GGA-PBEsol run on Ba3O9PbZr2 (P-3m1) finished: bulk modulus = 149 GPa